Calculations on a vacuum-separated Hf0.5Zr0.5O2 (011) slab containing 8 cation planes and constructed from the non-centrosymmetric orthorhombic structure (space group Pca2_1) (1 O²⁻ per 75 Å² in excess on the positive surface with an equal deficit on the negative surface, 1×2 cell, Hf and Zr occupying alternate planes, polar along c) with r²SCAN+rVV10 (remark: not checked against measurements) yield an average Bader charge per cation in cation layer 7 from the P+ surface of 2.66 e and an average Bader charge per cation in cation layer 8 from the P+ surface of 2.60 e.

Calculations on a vacuum-separated HfO2 (101) slab containing 8 cation planes and constructed from the non-centrosymmetric orthorhombic structure (space group Pca2_1) (c-axis polarization, per 36 Å² cell: 1 extra Cl⁻ on the positive side, 1 extra H⁺ on the negative side) with r²SCAN+rVV10 (remark: not checked against measurements) yield an average Bader charge per cation in cation layer 7 from the P+ surface of 2.66 e and an average Bader charge per cation in cation layer 8 from the P+ surface of 2.60 e.

With r²SCAN+rVV10, we obtain for a vacuum-separated ZrO2 (101) slab containing 8 cation planes and constructed from the non-centrosymmetric orthorhombic structure (space group Pca2_1) (P ∥ c, 1 NH3(ads) per face, 37 Å² cell) (remark: not checked against measurements; it may have no barrier to the lower form; only metastable) an average Bader charge per cation in cation layer 7 from the P+ surface of 2.68 e and an average Bader charge per cation in cation layer 8 from the P+ surface of 2.63 e.